Simulation summary

At the HSE06 on r2SCAN geometries level, SnO2 (P42/mnm) heavily doped with Bi to 1.1×10²¹ cm⁻³ (4.17% substitution of Sn) (periodic array of neutral dopants, at the undoped r2SCAN lattice, no spin-orbit coupling) (remark: not checked against measurements; one dopant per cell can't show mixed charge states) shows a host-band free-carrier count per dopant of 0.00.

At the DFT-LDA level, tetragonal (P42/nmc) ZrO2 with uncompensated vacancies on 1.56% of the O sites (stress-free, Zr32O63 cell) (remark: the same calculation in r2SCAN+rVV10 missed its lab check) shows a mean static relative permittivity at constant strain of 41.1, a minimum principal value of the static relative permittivity tensor at fixed strain of 20.3, a second-largest principal static permittivity at constant strain of 50.7 and an ε_max^S (static, largest principal value) of 52.2.

At the r2SCAN-D4/SMD//B3LYP-D4 level, the aqueous cleavage of the Ge-Ge bond of Ge(GeH3)(OH)2-GeH3 (a cluster model of germanium) by water (helped by HF) (3 further explicit waters, etchant at 1 mol/L, direct path with no adduct) (remark: this method missed its lab check; the change with temperature is unreliable; ωB97M-V's barriers for Ge and SiGe are far above those from measured etch rates) shows a base-10 logarithm of the per-bond Eyring rate in s⁻¹ at 80 °C and an etchant concentration of 1 mol L⁻¹ of -8.1.

At the r2SCAN+rVV10//rev-vdW-DF2 level, the surface reaction HCOOH(ads) + F(ads) → HCOO(ads) + HF(ads) on Ir(111) (remark: not checked against measurements) shows a reaction energy with each species adsorbed separately of -0.54 eV.

According to ωB97M-V/SMD//B3LYP-D4 with 12 explicit outer waters and a learned potential's vibrations, the aqueous conversion of [Zn(CH5N)(H2O)5]²⁺ (octahedral, singlet, ligand bound by 1 amine N) to [Zn(CH5N)(H2O)4]²⁺ (trigonal bipyramidal, singlet, ligand bound by 1 amine N) (balanced by liquid water; ligand, in any protonation state: methylamine) (remark: not checked against measurements; unsure by about 10 kJ/mol) has a standard Gibbs free energy change at 25 °C of 9.0 kJ mol⁻¹.

At the LAK + Landauer transport level, O in fcc Cu (at the Σ3 (111)[1-10] coherent twin STGB) (interstitial, 1.51 solute atoms per nm²) (remark: the same calculation in r2SCAN missed its lab check on pure metals' clean boundaries; may not be converged) shows an added area-specific resistance vs. the undoped boundary of 0.177 fΩ m², a RA of 0.204 fΩ m², a 1 − T̄ (T̄ = mean electron transmission probability) of 18.5 % and a Landauer–Büttiker conductance per unit area of 0.9084 ×10¹⁵ S/m².

According to ωB97X-D3(BJ), gaseous GeF(dmamp)⁻ (doublet, rearranged, anion of: (1-dimethylamino-2-methyl-2-propoxo)fluorogermanium) (remark: the ion is at best metastable) has a Hirshfeld partial charge on germanium of -0.17 e, a Hirshfeld partial charge on fluorine of -0.35 e, a Hirshfeld N_α − N_β for the Ge atom of 0.83 and a Hirshfeld N_α − N_β for the F atom of 0.05.

At the r2SCAN meta-GGA level, an O vacancy near the interface of amorphous HfO2 on amorphous InGa3Zn2O8 (5.8 Å into the amorphous HfO2 from interface 1, total charge 0, reaction: the O vacancy + H2 → 2 H on its cations) (remark: one path at one site in one model; may include a change elsewhere in the stack; only H's modes are counted; not checked against measurements) shows a zero-point energy correction to the forward activation energy, with hydrogen of -0.199 eV, a ZPE correction to E_a,fwd with D in place of H of -0.141 eV, a ZPE correction to the reverse activation energy (H) of -0.198 eV, a zero-point contribution to the barrier of the back reaction with deuterium of -0.140 eV, a ΔE_ZPE (reaction, H) of -0.001 eV and a ZPE correction to the reaction energy (D) of -0.001 eV.

At the DD-PBE0 + transition-state theory with r2SCAN prefactors level, an O vacancy with two H inside, in amorphous InGaZnO (cation ratio In:Ga:Zn = 1:2:1) (mean over sites) (remark: a learned potential made the glass; not checked against measurements; a larger cell would probably lower r2SCAN's barrier at some sites) shows a log10 of the lowest-barrier reaction rate (per second) from two H on metals to H2 at 100 °C in charge state 0 of -4.2, a log10 of the lowest-barrier reaction rate (per second) from two H on metals to H2 at 250 °C in charge state 0 of 0.7 and a log10 of the lowest-barrier reaction rate (per second) from two H on metals to H2 at 400 °C in charge state 0 of 3.4.

At the harmonic transition-state theory on rev-vdW-DF2 level, the reaction N2H4* → NH2NH* + H* on Mo(110) precovered with 8.9 Cl per nm² (1.12 nm² cell) (remark: this method missed its lab check on clean surfaces' barriers; the barrier may be too high, as the path starts above the reactants' lowest state; the layer rearranges into a higher form than its reference, and a lower one may exist) shows a log10 of the probability of reaction per impinging gas molecule at 300 °C, provided the layer does not block it of -9.0.

At the rev-vdW-DF2 level, an adlayer of dmbd on Al-terminated RuAl(100) (1.61 nm² cell, dmbd: 2,3-dimethylbutadiene) (remark: a forced packing, past saturation; lies above a mixture of thinner and denser layers in rev-vdW-DF2) shows a surface work function at 3.1 adsorbates/nm² of 3.90 eV and a q_Bader per adsorbate (average, 3.1 nm⁻²) of -1.39 e.

At the HSE06 hybrid DFT level, a P dopant on a Si site in zircon-type hafnium silicate (charge -2, spin 1/2, about C1 symmetry, nucleus: O with 1 Si at 1.66 Å and 2 Hf at 2.06 to 2.30 Å, 2.88 Å from the atom with the most spin) (remark: this charge is never the stable one) shows a PAW-sphere p spin population of the atom of 0.008 electrons.

According to optB86b-vdW on r2SCAN geometries, a Mo interstitial in zirconium nitride (space group #225) (remark: not checked against measurements) has a solution energy of Mo relative to bulk Mo of 9.65 eV.

At the r2SCAN meta-GGA level, antisite Al on the Pt sublattice in PtAl (space group #198) shows a relaxation volume in a 128-site supercell of 3.5 Å³.

According to ωB97X-D3(BJ), gaseous InEtCl⁺ (singlet, cation of: chloro(ethyl)indium) has a distance from central In to ligand C of 2.113 Å, an In–Cl interatomic distance of 2.219 Å and a C–In–Cl angle of 179 °.

According to BEEF-vdW on rescaled rev-vdW-DF2 geometries, Mo substituting for one Ru atom at a depth of 2.2 Å in Ru/Si-terminated RuSi(110) (CsCl structure) (remark: the same calculation in rev-vdW-DF2 missed its lab check on pure metals) has a substitutional formation energy E_form (Mo supplied by solid molybdenum, Ru removed to solid ruthenium) of 1.40 eV and an energy of segregation from the corresponding site 4.2 Å deep to this site (negative if favorable) of 0.30 eV.